First-principles data

* hydroxylated monoclinic HfO2(001), with 7.6 bridging OH per nm², then modified (OH replaced by F: 5.7 per nm²), recoil ejection of Hf from the surface, kick along the outward normal to the Hf atom, which has 4 Hf-O and 2 Hf-F bonds to the surface and lies 1.16 Å below the highest atom, 1.06 nm² cell at 0 K: r²SCAN mean length of its Hf-O bonds to the surface (before the kick) 2.05 Å, mean length of its Hf-F bonds to the surface (before the kick) 2.11 Å, Bader charge of the kicked Hf (before the kick) 2.62 e, mean Bader charge of the F bonded to it (before the kick) -0.76 e, mean Bader charge of the O bonded to it (before the kick) -1.29 e